| crystal | symmetry | case | functional | remark | average electron effective mass [mₑ] | experiment |
|---|---|---|---|---|---|---|
| Ga₄N₅Y | R3̄m | - | PBEsol | - | 0.23 | - |
| Ba₃O₉Ti₂Zr | Cmmm | -1.6% biaxial strain in the (001) plane | r2SCAN | - | 0.68 | - |
| SnPbSTe | Pmn21 | - | rev-vdW-DF2 | - | 0.22 | - |
| macedonite (lead titanate) | - | -0.8% biaxial strain in the (110) plane | PBEsol | doubtful | 0.82 | - |
| CdMg₃O₆Zn₂ | Cm | +1% biaxial strain in the (001) plane | LAK | - | 0.30 | - |
| N₈PbSi₅ | R3̄m | - | PBEsol | - | 0.29 | - |
| ScGe2SbTe5 | P3m1 | - | r2SCAN | - | 0.21 | - |
| SnSi2O6 | C2 | +2% uniaxial strain along [001] | rev-vdW-DF2 | - | 0.55 | - |
| ordered W₀.₅Mo₀.₅SSe | P3m1 | -3.6% biaxial strain in the (0001) plane | optB88-vdW | doubtful: the gap is so narrow that the bands may be inverted | 0.65 | - |
| calcium chromite (CaCr₂O₄) | Imma | - | PBEsol | doubtful | 2.50 | - |
| GeSi9 | Cm | +1% uniaxial strain along [010] | LAK | - | 0.29 | - |
| lithium hexafluorostannate (Li₂SnF₆) | P3̄1m | +1% uniaxial strain along [11-20] | LDA (VWN) | - | 0.78 | - |
| Ga2Al3N5 | I-4m2 | at 6 GPa | r2SCAN | - | 0.29 | - |
| Ga3Al2P5 | R3m | - | PBE+D4 | - | 0.37 | - |
| tetragonal perovskite barium titanate | - | - | GLLB-SC | - | 0.80 | electron mass 6.5 m_e |
| Sc5AlN6 | Cm | - | r2SCAN | - | 0.46 | - |